First-principles data

Formula	Symmetry	Case	Theory	Remark	Result
a-In–Ga–Zn–O with cation ratio In:Ga:Zn = 2:3:1	-	O atom (bonded to 1 In and 2 Ga; 3.10 Å from the defect) at an O vacancy (charge 0; the missing O was bonded to 1 In and 2 Ga; nearest metals Ga at 1.5 Å, In at 1.9 Å, Ga at 2.4 Å, Ga at 3.3 Å and Ga at 3.7 Å)	HSE06 on r2SCAN geometries	such values missed their lab check; a learned potential made the glass	¹⁷O NMR quadrupolar coupling parameter C_Q 6.84 MHz
hydrogen-terminated germanium (111) with one Ge-H bond per top-layer atom	-	etch step (*Ge)GeH3 + H2O(g) → *GeH + GeH3(OH)(g) (H2O breaking the last Ge-Ge back bond), 1.25 nm² slab model	r2SCAN+rVV10	-	change in surface-normal dipole per cell at the TS vs. the pre-reaction surface (outward positive) 0.44 e Å; Hirshfeld (stockholder) charge of the reacting oxygen atom in the activated complex -0.16 e; Hirshfeld (stockholder) charge of the reacting hydrogen atom in the activated complex 0.10 e; outward dipole difference per cell, μ_final − μ_initial, between the surfaces after and before the step, with any gaseous product desorbed -0.01 e Å
beta-gallium oxide	-	V_Ga-Ca_Ga pair, on Ga bonded to 4 O at 1.84 Å on average and Ga bonded to 6 O at 2.00 Å on average, magnetization 2 μB per cell at charge 0 and 1 μB per cell at charge -1	HSE06 + one-dimensional multiphonon theory	the same atoms are lower as another defect; the host also self-traps holes; from an extrapolated curve; near or past the s-wave limit, so it only shows fast capture; depends on where the coupling is taken; such values missed their lab check badly, and real capture can be far faster	direct non-radiative multiphonon capture cross-section for holes at 300 K, defect initially in charge state -1 2.9e-14 cm²; direct non-radiative multiphonon capture cross-section for holes at 150 K, defect initially in charge state -1 3.6e-14 cm²; direct non-radiative multiphonon capture cross-section for holes at 450 K, defect initially in charge state -1 3e-14 cm²; hole trapping coefficient at 300 K via direct multiphonon emission, trap charge state -1 prior to capture 1.7e-07 cm³/s; activation energy of the hole capture cross section near 300 K for charge state -1 0.00 eV
hydrogenated amorphous silicon-carbon alloy (a-SiC:H) with 42 at.% H (model composition Si₄₀C₄₄H₆₀)	-	reaction Si-CH3 + CH3OH → Si-OCH3 + CH4 of one molecule with one Si-CH3 bond, for cleavage of one typical Si–C bond of length 1.89 Å, Si center bound to 4 C, departing C bound to 3 H and 1 Si, angles at C of 111°, 111° and 112° to the bond	r2SCAN on r2SCAN+rVV10 geometries	barely checked against measurements; the glass is a bond-switching model; probably about 0.2 eV too low, to judge by coupled cluster on molecules	transition-state energy relative to the gas-phase molecule and pristine glass 3.06 eV; transition-state energy above the molecule's lowest state beside the bond 2.17 eV
single Co adatom on the Mo(110) surface alloy with 25 at.% Pt in the outermost layer	-	-	RPBE	the same calculation in r2SCAN+rVV10 missed its lab check on metal adatoms; functionals disagree on its spin; the added element's arrangement is assumed	adsorption energy relative to the free atom (negative = bound) -3.890 eV
GaAlAs₂:Mg (P-4m2, [Mg] = 6.8×10²⁰ cm⁻³, 6.25% of Ga sites)	-	ordered alloy, periodic dopants in charge state q = 0, undoped lattice parameters from r2SCAN	r2SCAN	not checked against measurements	Δ(EV − EF) due to SOC for the undoped host with rigid bands at the same hole concentration p 0.087 eV
gaseous HfCl2(NH3)	-	name: amminedichlorohafnium	ωB97M-V//ωB97X-D3(BJ)	-	Hf-centred 5d character of the orbital holding the additional electron in the fragmented anion 89 %; Hf-centred 6s character of the orbital holding the additional electron in the fragmented anion 5 %; portion of the attached electron's MO in the fragmented anion not spanned by the occupied free-atom shells 6 %; r_rms of the excess-electron orbital (fragmented anion) 1.6 Å
hydroxylated α-Al₂O₃(11̄02) surface with 4.1 terminal and 4.1 bridging OH groups per nm²	-	O atom (bonded to H and C, and to Al of the surface; donating an H bond to O) of intact adsorbed acetic acid, at a coverage of 0.82/nm²	r2SCAN ΔSCF on r2SCAN+rVV10 geometries	not checked against measurements; a bond of the surface opens	O 1s core-level shift with respect to the O atom bound to H and C in gaseous AcOH -2.43 eV; ΔEB^IS(O 1s) with respect to O bound to H and C in gaseous AcOH -0.58 eV; screening part of the O 1s BE shift vs. the O with H and C neighbors in gaseous AcOH -1.85 eV
step Al(CH₃)₂ClF* + ZrF₃* → Zr(CH₃)F₃* + Al(CH₃)ClF* on ZrAl₃(110) (D0_23 structure, Al-terminated)	-	-	RPBE//rev-vdW-DF2	this method puts whole depositions too far uphill	reaction energy at infinite separation of the adsorbed species -0.36 eV
interfacial Bi in the Mo(110)/Ti-TiN(111) coincidence interface (Ti-terminated TiN)	-	one impurity atom per 0.98 nm², near-coincidence match of 14:13 surface cells, in-plane rotation 0.8°, misfit accommodated by straining TiN 0.2% and -2.7%	PBEsol	not checked against measurements; an idealized interface, with no sites tried inside the TiN	min E_seg vs. substitutional solute in bulk Mo (E_seg < 0: segregation favored) -1.19 eV
gaseous FeCpH(CO)2	-	name: dicarbonyl(cyclopentadienyl)hydridoiron	binary-encounter-Bethe (BEB) theory on Hartree-Fock orbitals with an ωB97M-V threshold	not checked against measurements	Maxwell-averaged electron ionisation rate coefficient ⟨σv⟩ at Te = 2 eV 5.2e-16 m³/s; Maxwell-averaged electron ionisation rate coefficient ⟨σv⟩ at Te = 3 eV 3.6e-15 m³/s; Maxwell-averaged electron ionisation rate coefficient ⟨σv⟩ at Te = 5 eV 2.2e-14 m³/s; Maxwell-averaged electron ionisation rate coefficient ⟨σv⟩ at Te = 10 eV 1.1e-13 m³/s
zinc blende GaN with Be on 8.33% of the cation sites and Sn on 8.33% of the cation sites	-	stress-free, one quasi-random Ga40Be4Sn4N48 cell	HSE06 on r2SCAN+rVV10 geometries	not checked against measurements	ΔE relative to wurtzite 0.7 meV per formula unit
hydroxylated monoclinic HfO₂(1̄11) with terminal and bridging OH densities of 2.3 and 2.3 nm⁻² respectively	-	band of the symmetric Hf-O stretch of OH bonded to two Hf (mixed with the bend of OH bonded to two Hf; Hf-O stretch of OH bonded to two Hf; 2 modes per cell) at the reacting site before the step O-H* + O-HfCl3* → (O)2HfCl2* + HCl (earlier: HfCl4 binds at O-H and loses Cl as HCl), A_cell = 1.3 nm²	r2SCAN+rVV10	less sure, as it couples to atoms that were held	participation of the named motion in the band 49 %
aluminum nitride (AlN)	-	V_Al-Ge_Al pair, charge +1, spin 3/2, about Cs symmetry, nucleus: Al with 4 N at 1.87 to 1.89 Å, 1.88 Å from the atom with the most spin, mean of 2 alike	DD-PBE0 on HSE06 geometries	the isotropic part lacks core polarization	²⁷Al Fermi contact coupling A_iso -9.35 MHz; b(²⁷Al) = (A∥ − A_iso)/2 0.38 MHz
phosphorus at the coincidence-lattice interface of copper (111) with the titanium-terminated (111) face of TiN	-	one impurity atom per 0.66 nm², near-coincidence match of 4:3 surface cells, in-plane rotation 30°, misfit accommodated by straining TiN -2.4% and -2.4%	PBEsol	the same calculation in r2SCAN missed its lab check; an idealized interface, with no sites tried inside the TiN; the conductor would break within itself first	Rice-Wang change in work of separation per solute atom, solute on the Cu fracture surface (negative if embrittling) -0.01 eV
clean Cu(111) surface	-	C atom (in C2H6N; bonded to 3 H and N; one of 4 alike) of the adsorbed product of the step Ti(NMe2)3* → Ti(NMe2)2* + NMe2* (earlier: Ti(NMe2)4 dissociates at its bond to NMe2), at a coverage of 1.14/nm²	RPBE ΔSCF on r2SCAN+rVV10 geometries	its lab check passed, but had no case like this; the product may have lower forms	C 1s binding energy (referenced to the Fermi level, calibrated to one measured line) 285.16 eV
clean c-TaN(100) with a distorted structure	-	surface Ta atom (bonded to 5 N, and to Zn and C of the adsorbate; 0.6 Å below the adsorbate-free surface's top heavy atom; one of 2 alike) beside intact adsorbed ZnEt2, at a coverage of 0.65/nm²	PBEsol ΔSCF on r2SCAN+rVV10 geometries	its lab check passed, but had no case like this; the thin slab distorts; the surface is metastable, as it has a lower form; the slab is probably too thin, so it may be 0.4 eV off	Ta 4f7/2 relative binding energy (substrate line set to zero) -0.18 eV
the reaction SiH2I* → SiHI* + H* on Si-terminated HfSi(210) (axes b < c < a)	-	-	r2SCAN+rVV10//rev-vdW-DF2	not checked against measurements	reaction energy at infinite separation of the adsorbed species 0.09 eV
bimolecular gas-phase exchange WH₃Cl₂ + SiH₄ → WH₄Cl + SiH₃Cl	-	-	PW6B95-D3(BJ)//ωB97X-D3(BJ)	not checked against measurements; strong spin-orbit coupling is left out	ΔH of reaction at 298 K 69.6 kJ/mol
gallium nitride (GaN)	-	Beᵢ-P_N pair, charge +1, spin 1/2, about Cs symmetry, nucleus: Ga with 4 N at 1.93 to 2.02 Å, 3.74 Å from the atom with the most spin, mean of 2 alike	DD-PBE0 on HSE06 geometries	this charge is never the stable one; the isotropic part lacks core polarization	Fermi contact term for ⁶⁹Ga 64.9 MHz; dipolar hyperfine coupling T(⁶⁹Ga) (A∥ = A_iso + 2T) 2.36 MHz
amorphous indium-gallium oxide (2:1 In:Ga)	-	O atom (of a hydroxyl; neighbours Ga at 1.93 Å (which has 5 O), In at 2.21 Å (6 O), Ga at 2.34 Å (5 O); H at 0.983 Å; 0.98 Å from the defect) at interstitial H (charge +1; as a hydroxyl; nearest metals Ga at 2.4 Å, In at 2.6 Å, Ga at 2.8 Å, Ga at 2.9 Å and In at 3.0 Å)	r2SCAN ΔSCF	a learned potential made the glass; without the cell's charged background, about 0.2 eV higher per unit of positive charge	O 1s core-level binding energy shift relative to the O average in the defect-free film 1.44 eV
monoclinic zirconia	P2₁/c	Nb_Zr-Cl_O pair, charge 0, spin 1, on the O site with 3 Zr at a mean 2.09 Å, about C1 symmetry, nucleus: Nb with 6 O at 2.11 to 2.24 Å and 1 Cl at 2.36 Å, part of the defect and with the most spin	HSE06	transition-metal guests' couplings missed their lab check; the orbital term is left out, and may be large	anisotropic hyperfine constant b of ⁹³Nb (A∥ = a + 2b) 25.1 MHz
a-InGaZnO₄ (cooling rate 3 K/ps)	-	O atom (bonded to 2 In and 2 Zn; 3.27 Å from the defect) at an O vacancy (charge +2; the missing O was bonded to 2 Ga and 2 Zn; nearest metals Ga at 2.1 Å, Zn at 2.2 Å, Zn at 2.3 Å, Ga at 2.4 Å and In at 3.4 Å)	r2SCAN	such values missed their lab check; a learned potential made the glass; the sign means little, as η is near 1	¹⁷O NMR quadrupolar coupling parameter C_Q -1.88 MHz; electric-field-gradient (EFG) asymmetry η 0.97
CaF2	Fm-3m	interstitial Co	r2SCAN with HSE06 band edges	a lower state may be missing; less sure for a partly filled d or f shell; an unsure finite-size correction; the host's gap may be too narrow	charge-state transition level (+2/+1) referenced to the VBM 4.98 eV; charge-state transition level (+2/+1) under the CBM 4.47 eV